Calculated properties

We ran r2SCAN on Mo2GaC MAX phase (+2% biaxial strain in the (0001) plane, other dimensions held) and found that its wavenumber of the lowest-lying optical phonon at the Brillouin zone centre (negative if imaginary) is 75.77 1/cm.
When In2TaAsO8 (Cmmm) is calculated with r2SCAN, the wavenumber of the lowest-lying optical phonon at the Brillouin zone centre (negative if imaginary) is -72.63 1/cm, the one-third of the trace of the high-frequency dielectric tensor is 4.614 and the direction-averaged n(0) is 2.148.
We ran PBEsol on ferroelectric orthorhombic hafnium oxide (-2% biaxial strain in the (100) plane) and found that its wavenumber of the lowest-lying optical phonon at the Brillouin zone centre (negative if imaginary) is 129.3 1/cm, its directionally averaged lattice thermal conductivity κL at 300 K is 13.71 W m⁻¹ K⁻¹ and its isotropic average of the lattice thermal conductivity tensor at 300 K in the absence of isotopic disorder is 13.76 W m⁻¹ K⁻¹. Experiment gives unstrained HfO2 (monoclinic, P21/c) a thermal conductivity of 1.14 W/(m K).
We ran r²SCAN+D3(BJ) on Si2STeSe2 (Cm) and found that its wavenumber of the lowest-lying optical phonon at the Brillouin zone centre (negative if imaginary) is 50.60 1/cm.
We ran AM05 on TaCr2Mn (F-43m) and found that its wavenumber of the lowest-lying optical phonon at the Brillouin zone centre (negative if imaginary) is 225.7 1/cm.
When ZrTiNi2Ge4 (P4mm) (at 10 GPa) is calculated with r2SCAN, the wavenumber of the lowest-lying optical phonon at the Brillouin zone centre (negative if imaginary) is 108.4 1/cm.
We ran PBEsol on D022 TaPd3 (-1.5% biaxial strain in the (001) plane) and found that its wavenumber of the lowest-lying optical phonon at the Brillouin zone centre (negative if imaginary) is 127.4 1/cm.
When MgCd3SSe3 (R3m) is calculated with PBEsol, the wavenumber of the lowest-lying optical phonon at the Brillouin zone centre (negative if imaginary) is 28.54 1/cm.
We ran r2SCAN on In4BSb5 (Imm2) (-0.5% biaxial strain in the (001) plane) and found that its wavenumber of the lowest-lying optical phonon at the Brillouin zone centre (negative if imaginary) is 35.33 1/cm.
We ran rigid-ion Morse (force field) on perovskite magnesium metagermanate and found that its wavenumber of the lowest-lying optical phonon at the Brillouin zone centre (negative if imaginary) is 129.9 1/cm.
We ran PBEsol on Ag5Pt (Cmmm) and found that its wavenumber of the lowest-lying optical phonon at the Brillouin zone centre (negative if imaginary) is 99.05 1/cm.
When B2NP (P-4m2) (+1.5% biaxial strain in the (110) plane) is calculated with GFN1-xTB (tight binding), the wavenumber of the lowest-lying optical phonon at the Brillouin zone centre (negative if imaginary) is 231.6 1/cm.
We ran PET-OMat-S (machine-learned potential) on TiCr2CN2 (P3m1) and found that its wavenumber of the lowest-lying optical phonon at the Brillouin zone centre (negative if imaginary) is 203.2 1/cm.
When Cu2Al3 (P-3m1) (+1% uniaxial strain along [11-20]) is calculated with r2SCAN, the wavenumber of the lowest-lying optical phonon at the Brillouin zone centre (negative if imaginary) is 123.9 1/cm.
When Mg3Zn3Se5Te (P3m1) is calculated with PET-OMAD-S (machine-learned potential), the wavenumber of the lowest-lying optical phonon at the Brillouin zone centre (negative if imaginary) is 24.41 1/cm.
When niobium disulfide (R-3m) (-0.5% biaxial strain in the (0001) plane) is calculated with HSE06+D3(BJ), the wavenumber of the lowest-lying optical phonon at the Brillouin zone centre (negative if imaginary) is 240.4 1/cm.
We ran PBEsol on Hg4STe3 (R3m) (on the lattice of Cd4STe3) and found that its wavenumber of the lowest-lying optical phonon at the Brillouin zone centre (negative if imaginary) is 15.33 1/cm.
We ran AM05 on NbNi2Al (P4/mmm) and found that its wavenumber of the lowest-lying optical phonon at the Brillouin zone centre (negative if imaginary) is 166.3 1/cm.
We ran PET-OMat-S (machine-learned potential) on In5AlN3P3 (P3m1) and found that its wavenumber of the lowest-lying optical phonon at the Brillouin zone centre (negative if imaginary) is 33.58 1/cm.
We ran HISS on Ti2Rh4SiGe (Cmmm) (+0.75% biaxial strain in the (001) plane) and found that its wavenumber of the lowest-lying optical phonon at the Brillouin zone centre (negative if imaginary) is 28.63 1/cm.
We ran PET-OMat-S (machine-learned potential) on In2GaAsSb2 (Cm) and found that its wavenumber of the lowest-lying optical phonon at the Brillouin zone centre (negative if imaginary) is 34.61 1/cm.
We ran HSE06 on WMo3Ru4 (P-6m2) and found that its wavenumber of the lowest-lying optical phonon at the Brillouin zone centre (negative if imaginary) is 54.87 1/cm.
When Co2AlSi2 (P-3m1) (-0.75% biaxial strain in the (10-10) plane) is calculated with PBEsol, the wavenumber of the lowest-lying optical phonon at the Brillouin zone centre (negative if imaginary) is 214.8 1/cm.
When BaCaZn2In2 (P-3m1) is calculated with HSE06, the wavenumber of the lowest-lying optical phonon at the Brillouin zone centre (negative if imaginary) is 62.07 1/cm.
When tetragonal calcium tungstate (at 12 GPa) is calculated with HSE06, the wavenumber of the lowest-lying optical phonon at the Brillouin zone centre (negative if imaginary) is 77.18 1/cm.
When Ba6InGaO10 (I-42m) (+3% biaxial strain in the (001) plane, other dimensions held) is calculated with PBEsol, the wavenumber of the lowest-lying optical phonon at the Brillouin zone centre (negative if imaginary) is -81.14 1/cm.
We ran PBEsol on HfCu3 (Pm-3m) and found that its wavenumber of the lowest-lying optical phonon at the Brillouin zone centre (negative if imaginary) is 62.88 1/cm.
We ran PET-OMat-S+D3(BJ) (machine-learned potential) on VNO2F6 (Cmmm) (at 2 GPa) and found that its wavenumber of the lowest-lying optical phonon at the Brillouin zone centre (negative if imaginary) is 43.15 1/cm.
When Be2SnGeP4 (I-4) (-1.5% biaxial strain in the (001) plane) is calculated with r2SCAN, the wavenumber of the lowest-lying optical phonon at the Brillouin zone centre (negative if imaginary) is 120.5 1/cm.
We ran MACE-MPA-0 (machine-learned potential) on Nb4GaSi (I422) (on the lattice of Zr4GaSi) and found that its wavenumber of the lowest-lying optical phonon at the Brillouin zone centre (negative if imaginary) is 78.53 1/cm.
We ran PET-MAD-S 1.6 (machine-learned potential) on Ti4Ru (I4/m) and found that its wavenumber of the lowest-lying optical phonon at the Brillouin zone centre (negative if imaginary) is 125.2 1/cm.
We ran r2SCAN on TiRh7 (Fm-3m) and found that its wavenumber of the lowest-lying optical phonon at the Brillouin zone centre (negative if imaginary) is 117.9 1/cm.